First-principles data

non-crystalline InGaZnO4, In atom (bonded to 5 O; to 6 O without the defect; 3.62 Å from the defect) at interstitial H (charge -1; as a hydroxyl; nearest metals Zn at 2.3 Å, In at 2.4 Å, Zn at 2.4 Å, Zn at 2.5 Å and Zn at 2.8 Å) by r²SCAN (remark: not checked against measurements; a learned potential made the glass; it may ionize in a larger cell; metals trap two of the electrons, and in HSE06 such forms are almost never as stable as charge +1; includes a lasting rearrangement of the glass; without the cell's charged background, about 0.2 eV higher per unit of positive charge; with the core hole its sign may differ) => initial-state In 1s core-level binding energy shift relative to the In average in the defect-free film 0.03 eV, initial-state ΔBE(In 1s) vs. the same atom without the defect -0.10 eV